Calculated properties

Al5Co8InMn2 (P2/m) / r2SCAN / mean separation ⟨d⟩ between indium and its 8 closest neighbors 2.540 Å / mean separation ⟨d⟩ between aluminum and its 8 closest neighbors 2.486 Å
Ga3InO2Y8 (Pm) / r2SCAN / mean separation ⟨d⟩ between indium and its 8 closest neighbors 3.194 Å / mean separation ⟨d⟩ between gallium and its 8 closest neighbors 3.170 Å